DFT results

crystal, space group, system, theory, remark, result
Pt2Te, P63/mmc, +1.5% uniaxial strain along [1-100], DFT-PBEsol, -, "mean density of states in a window of roughly ±0.2 eV centred on EF 0.472 states/eV per atom; total energy per atom referenced to zero strain 1.304 meV atom⁻¹; σ (uniaxial, tension positive) 1.458 GPa"
Na2AgAuTe2, P-6m2, -, LAK, -, mean density of states in a window of roughly ±0.2 eV centred on EF 0.028 states/eV per atom
Ti4ZrN4, I4/m, on the lattice of Hf4ZrN4, WC, -, mean density of states in a window of roughly ±0.2 eV centred on EF 0.567 states/eV per atom
NbPt₂Zn₃, "P4/mmm, No. 123", using the NbNi₂Zn₃ cell parameters, HSE12s, -, mean density of states in a window of roughly ±0.2 eV centred on EF 0.227 states/eV per atom
Zr2Ta2Rh, I4/mmm, -, rev-vdW-DF2, -, mean density of states in a window of roughly ±0.2 eV centred on EF 0.989 states/eV per atom
Y₂RuNiZn, "Imm2, No. 44", -, DFT-r2SCAN, -, mean density of states in a window of roughly ±0.2 eV centred on EF 0.620 states/eV per atom
ordered ZnGe₀.₅Si₀.₅Sb₂, "I-42m, No. 121", -, DFT-r2SCAN, -, mean density of states in a window of roughly ±0.2 eV centred on EF 0.065 states/eV per atom
Fe₅Al₄Si, "P4/mmm, No. 123", -, DFT-PBEsol, -, mean density of states in a window of roughly ±0.2 eV centred on EF 1.014 states/eV per atom; spin polarisation of the electronic states near the Fermi level -56.24 %; maximum local spin moment 0.765 μ_B
BaRh3B2, P6/mmm, "+2% biaxial strain in the (0001) plane, other dimensions held", mBEEF, -, mean density of states in a window of roughly ±0.2 eV centred on EF 0.280 states/eV per atom; total energy per atom referenced to zero strain 13.56 meV atom⁻¹; half-trace of the in-plane stress tensor (compression negative) 8.076 GPa
LaRuGe₂, "R-3m, No. 166", using the LaNiGe₂ cell parameters, DFT-PBEsol, -, "mean density of states in a window of roughly ±0.2 eV centred on EF 0.579 states/eV per atom; mean magnitude of the group velocity on the Fermi surface 4.276 10⁵ m/s; product of resistivity and electron mean free path, averaged over directions 13.94 10⁻¹⁶ Ω m²; (ρλ)_ab 10.51 10⁻¹⁶ Ω m²; ρ × λ parallel to the c axis 40.23 10⁻¹⁶ Ω m²"
TiMo₂Ru, "Immm, No. 71", -, r²SCAN+rVV10, -, mean density of states in a window of roughly ±0.2 eV centred on EF 0.608 states/eV per atom; mean magnitude of the group velocity on the Fermi surface 5.835 10⁵ m/s
ordered Sn₀.₂₅Ge₀.₇₅, "P3m1, No. 156", -1% [11-20] uniaxial strain, DFT (LDA), -, "mean density of states in a window of roughly ±0.2 eV centred on EF 0.098 states/eV per atom; total energy per atom referenced to zero strain 0.810 meV atom⁻¹; σ (uniaxial, tension positive) -1.003 GPa"
Ru₅Ir, "P-62m, No. 189", -, r²SCAN+SOC, doubtful, mean density of states in a window of roughly ±0.2 eV centred on EF 0.759 states/eV per atom
Zr₆PtSb₂, "P-62m, No. 189", -, DFT-HSE06, -, mean density of states in a window of roughly ±0.2 eV centred on EF 0.484 states/eV per atom
BaRhGe₃, "I4mm, No. 107", -, WC, -, mean density of states in a window of roughly ±0.2 eV centred on EF 0.395 states/eV per atom
SrAg₂Al₃, "P6/mmm, No. 191", using the SrPd₂Al₃ cell parameters, DFT-PBEsol, -, mean density of states in a window of roughly ±0.2 eV centred on EF 0.287 states/eV per atom
Sc2Zr2Ag, I4/mmm, -, HSE03, -, mean density of states in a window of roughly ±0.2 eV centred on EF 1.155 states/eV per atom
TaMoPtNi, "Pmmm, No. 47", -, DFT-PBEsol, -, "mean density of states in a window of roughly ±0.2 eV centred on EF 0.756 states/eV per atom; mean magnitude of the group velocity on the Fermi surface 3.813 10⁵ m/s; isotropic shear modulus μ (Hill approximation) 116.0 GPa; modulus of elasticity (Hill average) 303.6 GPa; direction-averaged Drude plasma frequency 5.349 eV; product of resistivity and electron mean free path, averaged over directions 9.267 10⁻¹⁶ Ω m²"
Ca₃CoC₄, "C2/m, No. 12", (100)-plane biaxial strain: -1%, DFT-r2SCAN, -, mean density of states in a window of roughly ±0.2 eV centred on EF 0.310 states/eV per atom; total energy per atom referenced to zero strain 0.806 meV atom⁻¹; half-trace of the in-plane stress tensor (compression negative) -0.880 GPa
HfNiRhIn, "F-43m, No. 216", using the HfRuRhIn cell parameters, DFT (LDA), -, mean density of states in a window of roughly ±0.2 eV centred on EF 0.694 states/eV per atom; mean magnitude of the group velocity on the Fermi surface 4.147 10⁵ m/s; maximum local spin moment 0.000 μ_B
CaSc2Rh3, P4/mmm, -, HSE12s, -, mean density of states in a window of roughly ±0.2 eV centred on EF 0.295 states/eV per atom; isotropic shear modulus μ (Hill approximation) 55.18 GPa; modulus of elasticity (Hill average) 142.5 GPa; elastic constant C11 220.5 GPa; elastic constant C12 73.46 GPa; elastic constant C13 61.17 GPa
V4GaSi, P4/mmm, -, SCAN, -, mean density of states in a window of roughly ±0.2 eV centred on EF 0.694 states/eV per atom
In₂Ga₃N₃Bi₂, "R3m, No. 160", -, r²SCAN+SOC, -, mean density of states in a window of roughly ±0.2 eV centred on EF 0.228 states/eV per atom
ordered Hf₀.₅Ti₀.₅N, "Pmma, No. 51", -, DFT-r2SCAN, -, mean density of states in a window of roughly ±0.2 eV centred on EF 0.329 states/eV per atom